Simulation summary

* NbTlOBr4 (C2), nanosheet, 2-layer slab: HSE06 conduction band minimum below the vacuum level 5.25 eV
* HfTeHI (R3m): r²SCAN+D3(BJ) cell parameter a 3.743 angstrom, lattice parameter c 22.40 angstrom, theoretical density 7.955 g cm⁻³, mean nearest-neighbour distance 2.536 angstrom, average interlayer spacing 7.467 angstrom
* Si3GeC2 (Cmc21): r²SCAN harmonic mean of the directional hole effective masses 0.551 mₑ, G_Hill 129.8 GPa, Young's modulus (Voigt–Reuss–Hill average) 306.3 GPa, mixing energy relative to SiC and SiGe in the P63mc structure 262.2 meV/atom, Poisson's ratio ν_H in the Hill approximation 0.180, Vickers hardness (empirical model) 19.60 GPa
* ZrTa2Pt2Se10 (P3m1), neutral Pt vacancy (site 1 of 2), 45-atom cell, from the pure elements: vdW-DF2 (remark: doubtful: it includes the strain energy of another functional's geometry) formation energy E_f 2.30 eV
* GaZr3O (Cmcm), neutral missing oxygen atom, supercell size: 30 atoms: HSE06 density of electronic states g(E) within roughly 0.4 eV on either side of the Fermi level 0.464 states/eV per atom
* Ca3Ni2Sn4 (C2/m), Ga substituting for Sn (9-fold site), 1 in 16: HSE06 substitution energy E_sub -0.02 eV
* V2Ti3C5(010) surface (C2/m), thickness t = 6.3 Å: v2-sregTM work function φ 4.07 eV
* ZnCd3S2Te2(11-20) surface (P3m1), thickness t = 10.7 Å: PBEsol+D3(BJ) conduction band minimum below the vacuum level 4.16 eV
* In4P2AsSb (P3m1): r²SCAN cell parameter a 4.315 angstrom, lattice parameter c 14.23 angstrom, theoretical density 5.195 g cm⁻³, mean nearest-neighbour distance 2.615 angstrom, smallest interatomic separation 2.572 angstrom
* In3Zn4La2Mg (C222), germanium substituting for indium (4-fold site), 1/9 substitution: SG4 (remark: doubtful: it includes the strain energy of another functional's geometry) substitution energy E_sub -0.12 eV
* In3Te2, (11-20) film, about 9 Å thick, with Ga for the outermost In: vdW-DF3-opt2 work function φ 4.57 eV
* CuKRbAs (Ama2): PBEsol B_0 21 GPa
* Ir2HfSc2 (P-3m1), neutral interstitial boron atom, supercell size: 45 atoms: HSEsol density of electronic states g(E) within roughly 0.4 eV on either side of the Fermi level 0.491 states/eV per atom
* Ag2HgSiS3Te (Cm), (010) surface, 11.9 Å film: HSEsol calculated E_g^dir 1.896 eV
* Hg4ZnS5 (I-4m2), (100) surface, 4.1 Å film: r²SCAN VBM depth below vacuum 5.63 eV
* In3AsSSe2(100) surface (Pmn21), thickness t = 10.3 Å: r²SCAN+D3(BJ)-ATM (remark: doubtful: it includes the strain energy of another functional's geometry) γ_surf 0.52 J/m^2